First-principles data

the reaction AlH2(Cp)* → AlH2* + (Cp)* on Al/Rh-terminated RhAl(110) by optB88-vdW//rev-vdW-DF2 (remark: the same calculation in rev-vdW-DF2 missed its lab check) -> reaction barrier measured from the adsorbed reactant 0.29 eV, apparent activation barrier, referenced to the gas-phase reactant -2.74 eV
loss of one Cl atom from adsorbed CH3Cl to the Ni(111) surface, leaving CH3* and Cl* by rev-vdW-DF2 (remark: this method missed its lab check) -> reaction barrier measured from the adsorbed reactant 0.59 eV, apparent activation barrier, referenced to the gas-phase reactant 0.10 eV
the reaction N2H4* → 2 NH2* on Ru(10-15) by RPBE//rev-vdW-DF2 -> reaction barrier measured from the adsorbed reactant 0.27 eV, apparent activation barrier, referenced to the gas-phase reactant -0.92 eV
reaction Co(EtCp)* → Co(cyclo[C(CHCH3)CHCHCHCH])* + H* on Al/Co-terminated CoAl(110) by RPBE//rev-vdW-DF2 (remark: the program warned about an electronic state) -> reaction barrier measured from the adsorbed reactant 0.89 eV
loss of one F atom from adsorbed Mo(C2H5)F to the Mo(110) surface, leaving Mo(C2H5)* and F* by rev-vdW-DF2 (remark: this method missed its lab check) -> reaction barrier measured from the adsorbed reactant 0.68 eV
the reaction Al(hfac)(CH3)2* → Al(hfac)(CH3)* + CH3* on Cu(111), hfac: hexafluoroacetylacetonate by optB88-vdW//rev-vdW-DF2 (remark: the same calculation in rev-vdW-DF2 missed its lab check) -> reaction barrier measured from the adsorbed reactant 0.68 eV, apparent activation barrier, referenced to the gas-phase reactant -0.14 eV
reaction Ti(CH3CH(CH3)O)2(NH)* → Ti(CH3CH(CH3)OH)(CH3CH(CH3)O)N* on N/Ti-terminated TiN(100) by optB88-vdW//rev-vdW-DF2 (remark: the same calculation in rev-vdW-DF2 missed its lab check) -> reaction barrier measured from the adsorbed reactant 1.94 eV
loss of one N atom from adsorbed NBN to the Ir(111) surface, leaving BN* and N* by RPBE//rev-vdW-DF2 -> reaction barrier measured from the adsorbed reactant 0.97 eV
H transfer from adsorbed (CH3)3CNH to the Mo/Si-terminated tetragonal MoSi2(110) surface to give (CH3)3CN* and H* by r2SCAN+rVV10//rev-vdW-DF2 (remark: the same calculation in rev-vdW-DF2 missed its lab check) -> reaction barrier measured from the adsorbed reactant 0.69 eV
N,N'-dimethylacetamidinate (Me-amd) dissociation Al(Me-amd)(C2H5)2* → Al(C2H5)2* + Me-amd* on Al/Ir-terminated IrAl(110), Me-amd: N,N'-dimethylacetamidinate by optB88-vdW//rev-vdW-DF2 (remark: the same calculation in rev-vdW-DF2 missed its lab check) -> reaction barrier measured from the adsorbed reactant 0.21 eV, apparent activation barrier, referenced to the gas-phase reactant -1.95 eV
the reaction Al(C2H5)Br2* → Al(C2H5)Br* + Br* on Al-terminated Al3Ti(110) by RPBE//rev-vdW-DF2 -> reaction barrier measured from the adsorbed reactant 0.09 eV, apparent activation barrier, referenced to the gas-phase reactant -0.83 eV
c-C5(ads) → CCCCC(ads) on Rh(211), ring-C5: a ring of bare carbon atoms by r2SCAN+rVV10//rev-vdW-DF2 (remark: the same calculation in rev-vdW-DF2 missed its lab check; the surface itself rearranges; the slab's lower magnetic state isn't used) -> reaction barrier measured from the adsorbed reactant 0.51 eV
surface reaction CHC_ads → CH_ads + C_ads at the Si-terminated (111) surface of CoSi2 by rev-vdW-DF2 (remark: this method missed its lab check) -> reaction barrier measured from the adsorbed reactant 1.87 eV
reaction Ir(CH3C(O)CHC(CH2)O)(acac)2* → Ir(acac)2* + CH3C(O)CHC(CH2)O* on Si-terminated IrSi(011) (axes b < a < c), acac: acetylacetonate by RPBE//rev-vdW-DF2 (remark: the barrier may be too low, as DFT didn't follow the whole path; DFT didn't follow the whole path) -> reaction barrier measured from the adsorbed reactant 1.40 eV
the reaction Ru(CH3C(CH2)C(CH2)CH2)(CO)3* → Ru(CO)3* + CH3C(CH2)C(CH2)CH2* on Ru/Si-terminated CsCl-type RuSi(110) by optB88-vdW//rev-vdW-DF2 (remark: the same calculation in rev-vdW-DF2 missed its lab check) -> reaction barrier measured from the adsorbed reactant 0.66 eV
reaction Co(EtCp)* → Co(cyclo[C(CHCH3)CHCHCHCH])* + H* on Co(0001) by rev-vdW-DF2 (remark: this method missed its lab check; the barrier may be too low, as DFT didn't follow the whole path) -> reaction barrier measured from the adsorbed reactant 0.89 eV